formula	space group	theory	result
cubic GePdSe	P2_13	hybrid DFT (HSE06)	theoretical band gap 0.15 eV
HgAsP	C2221	r2SCAN+rVV10	shear modulus 18 GPa; Young's modulus 45 GPa